Simulation summary

Q: What does ωB97M-V/SMD//B3LYP-D4 give for the first intermediate in the aqueous cleavage of the Si-C bond of SiF3-CH2Cl (a cluster model of a low-k film, as made or after a plasma) by HF2⁻ (3 further explicit waters, etchant at 1 mol/L, associative path; at this point: adduct)?
A: The Si-C Wiberg bond order (bond to the leaving group) is 0.72, the intrinsic atomic orbital charge on the central Si is 1.97 e and the intrinsic atomic orbital charge on the leaving C is -0.71 e.

Task: estimate the ωB97M-V/SMD//B3LYP-D4 result for the aqueous intermediate for Si-C bond scission in the low-k SiCOH cluster model Si(OH)3-CH3 by HF2⁻ (no further explicit waters, etchant at 1 mol/L, associative path; at this point: adduct).
Answer: Si-C Wiberg bond order (bond to the leaving group) 0.75, intrinsic atomic orbital charge on the central Si 1.83 e, intrinsic atomic orbital charge on the leaving C -0.94 e and Si-F Wiberg bond order (new bond) 0.45

Task: estimate the ωB97M-V/SMD//B3LYP-D4 result for the first transition state in the aqueous cleavage of the Si-C bond of Si(OH)2F-CH3 (a cluster model of a low-k organosilicate) by two HF (3 further explicit waters, etchant at 1 mol/L, its parts already together, associative path; at this point: Si-F forms).
Answer: Si-C Wiberg bond order (bond to the leaving group) 0.80, intrinsic atomic orbital charge on the central Si 1.88 e, intrinsic atomic orbital charge on the leaving C -0.94 e and Si-F Wiberg bond order (forming bond) 0.18

Task: estimate the ωB97M-V/SMD//B3LYP-D4 result for the first transition state in the aqueous cleavage of the Si-C bond of Si(OH)2-CH2 in the ring Si(OH)2CH2(SiH2CH2)2 (a cluster model of SiC or SiCO) by HF (3 further explicit waters, etchant at 1 mol/L, associative path; at this point: Si-F forms and 2 H transfers).
Answer: Si-C Wiberg bond order (bond to the leaving group) 0.79, intrinsic atomic orbital charge on the central Si 1.69 e, intrinsic atomic orbital charge on the leaving C -1.10 e and Si-F Wiberg bond order (forming bond) 0.18